- bimolecular surface reaction of Al(CH3)3F and MoOF3 adsorbates to Al(CH3)2F and MoO(CH3)F3 adsorbates on the (110) face of molybdenum: harmonic transition-state theory on rev-vdW-DF2 (remark: this method missed its lab check on barriers; a lower minimum lies just before the saddle; only an estimate, as no saddle converged; further bonds break past the saddle) log10 of the forward rate constant in s⁻¹ (200 °C, per site at unit coverages) 10.0, log10 of the forward rate constant in s⁻¹ (300 °C, per site at unit coverages) 10.4, log10 of the forward rate constant in s⁻¹ (400 °C, per site at unit coverages) 10.7
- reaction cyclo[C(CH3)N(CH3)SiN(CH3)]* → SiN(C(CH3)(NCH3))(CH3)* on Ru(10-11): harmonic transition-state theory on RPBE//rev-vdW-DF2 log10 of the forward rate constant in s⁻¹ (200 °C) 11.5, log10 of the forward rate constant in s⁻¹ (300 °C) 11.8, log10 of the forward rate constant in s⁻¹ (400 °C) 12.0, log10 of the backward rate constant in s⁻¹ (300 °C) 6.0